Task: estimate the DFT (r2SCAN) result for Li substituting for Au in Sr2Pt3AuSi4 in P-4m2 (1 in 4).
Answer: electronic density of states near the Fermi level (within about 0.4 eV) 0.404 states/eV per atom

Q: What does DFT (LDA) give for Si substituting for Sn in SnGe$_{5}$ in P2$_{1}$/m, No. 11 (substitution level 1/8)?
A: The electronic density of states near the Fermi level (within about 0.4 eV) is 0.067 states/eV per atom.

Q: What does TASK give for Sc substituting for Cd in rocksalt CdO (substitution level 1/16)?
A: The electronic density of states near the Fermi level (within about 0.4 eV) is 0.039 states/eV per atom.

Task: estimate the DFT (PBEsol) result for Zr substituting for Ti (site 4 of 4) in ordered Hf$_{0.125}$Ti$_{0.875}$N in C2/m, No. 12 (substitution level 1/21).
Answer: electronic density of states near the Fermi level (within about 0.4 eV) 0.407 states/eV per atom

Task: estimate the hybrid DFT (HSE06) result for TiNbMoGa in P4mm, No. 99.
Answer: electronic density of states near the Fermi level (within about 0.4 eV) 0.337 states/eV per atom

Task: estimate the DFT (PBEsol) result for Cs$_{2}$PbPdCl$_{6}$ in Fm$\bar{3}$m, No. 225.
Answer: electronic density of states near the Fermi level (within about 0.4 eV) 0.344 states/eV per atom

Task: estimate the DFT (r2SCAN) result for a neutral La vacancy in LaAgGa6 in P4/mmm (32-atom cell).
Answer: electronic density of states near the Fermi level (within about 0.4 eV) 0.295 states/eV per atom

Task: estimate the hybrid DFT (HSE06) result for a neutral Pd-on-Au antisite defect in Ba$_{2}$PdAu$_{6}$Si in R$\bar{3}$m, No. 166 (30-atom host supercell).
Answer: electronic density of states near the Fermi level (within about 0.4 eV) 0.324 states/eV per atom

Q: What does HSE12s give for NbGeTe$_{4}$ in Cmc2$_{1}$, No. 36?
A: The electronic density of states near the Fermi level (within about 0.4 eV) is 0.361 states/eV per atom.

Task: estimate the DFT (r2SCAN) result for Na substituting for Ge in Sc$_{5}$Ge$_{3}$ in P6$_{3}$/mcm, No. 193 (substitution level 1/12).
Answer: electronic density of states near the Fermi level (within about 0.4 eV) 0.696 states/eV per atom

Q: What does DFT (r2SCAN) give for a neutral Fe-on-Hf antisite defect in Hf$_{4}$FeIr$_{3}$ in I4/mmm, No. 139 (32-atom host supercell)?
A: The electronic density of states near the Fermi level (within about 0.4 eV) is 0.573 states/eV per atom, the degree of spin polarisation around E$_{F}$ is 9.14 %, the net μ$_{spin}$ per cell is 11.37 Bohr magnetons and the maximum site-projected spin moment is 3.430 Bohr magnetons.

Task: estimate the SCAN result for ZnPbS$_{2}$ in P4/mmm, No. 123.
Answer: electronic density of states near the Fermi level (within about 0.4 eV) 0.175 states/eV per atom